Calculated properties

When He bound to the Os vacancy in AlOs [Pm-3m] (He coordinated by 8 Al and 6 Os) is calculated with r²SCAN+rVV10 on rescaled r²SCAN geometries (remark: not checked against measurements), the interstitial He–vacancy binding energy without zero-point correction (positive = attractive) is 3.46 eV and the He–vacancy binding energy (relative to interstitial He, positive for attraction, with r2SCAN ZPE correction) is 3.47 eV.